First-principles data

1. VRhO₄ (Cmcm): r²SCAN volume 12 Å³ per atom